Computed values

Within PBE, TaCr4CN4 in #156 (cell parameters taken from TaNb4CN4) is found to have a net magnetic moment μ of 0.59 μB per atom.